Simulation summary

Ge(100)-(2×1), with one OH and one H on each dimer, and every OH on the same side of the row, band of the Hf-N stretch of N bonded to two C and Hf (mixed with the rock of CH3 bonded to C; the highest in wavenumber of 3 such; one mode per cell) at the reacting site after the step O-H* + Hf(NEtMe)4 → O-Hf(NEtMe)3* + HNEtMe, 1.3 nm² cell / PBEsol (remark: not checked against measurements; the product may have lower forms; rough, from few k-points) / integrated IR absorption intensity per cell, summed over both in-plane polarisations 35 km/mol